At the r²SCAN+rVV10 level, the (010) surface of TaNbAsP [Imm2] (6.8 Å film) shows a WF of 4.87 eV.
At the GGA-PBE level, the (11-20) surface of Zr2IrAuSn2 [R3m] (6.8 Å thick) shows a WF of 4.23 eV.